First-principles data

HfZrO4 (Pc), Sr on Hf's site next to Ta on Hf's site, polar orthorhombic phase, Hf and Zr in alternate (001) planes, charge -2, spin 1/2, about C1 symmetry, nucleus: Zr with 7 O at 2.07 to 2.23 Å, 3.44 Å from the atom with the most spin
functional: DD-PBE0 on HSE06 geometries
remark: hardly checked against measurements for such a metal; the isotropic part is numerically unsure by about 3 MHz; the isotropic part lacks core polarization
isotropic hyperfine parameter a for zirconium-91: -10.7 MHz

monoclinic ZrO2 (P21/c), C on O's site next to Nb on Zr's site, charge -2, spin 1/2, on the O site with 4 Zr at a mean 2.21 Å, about C1 symmetry, nucleus: Zr with 6 O at 2.08 to 2.30 Å and 1 C at 2.15 Å, 3.3 Å from the atom with the most spin
functional: HSE06 hybrid DFT
remark: hardly checked against measurements for such a metal; the isotropic part is numerically unsure by about 3 MHz; the isotropic part lacks core polarization
isotropic hyperfine parameter a for zirconium-91: 5.75 MHz

α-quartz silicon(IV) oxide, K-Zr pair (K_i–Zr_Si), charge 0, spin 1/2, about C1 symmetry, nucleus: Zr with 4 O at 1.98 to 2.03 Å, part of the defect and with the most spin
functional: HSE06 hybrid DFT
remark: hardly checked against measurements for such a metal; this charge is never the stable one; much of the isotropic part may be the PAW potential's error; the isotropic part is numerically unsure by about 3 MHz; the orbital term is left out, and may be large; the isotropic part lacks core polarization
isotropic hyperfine parameter a for zirconium-91: -355 MHz

ferroelectric orthorhombic hafnium(IV) oxide, vacancy-Zr pair (Vac_O–Zr_Hf), charge +1, spin 1/2, on the O site with 3 Hf at a mean 2.10 Å, about C1 symmetry, nucleus: Zr with 6 O at 2.11 to 2.21 Å, part of the defect and with the most spin
functional: HSE06 hybrid DFT
remark: the isotropic part is numerically unsure by about 3 MHz; the electron may be partly the host's own; the isotropic part lacks core polarization
isotropic hyperfine parameter a for zirconium-91: -128 MHz